* triclinic K2Mo2O7 (dipotassium dimolybdate) [P-1, No. 2]: PBE0 ε_∞ 2.90